{"compound": "Co1 Mo1 Ni1 Si3", "space_group": "No. 160", "method": "PBEsol", "enthalpy of formation [eV/atom]": -0.35}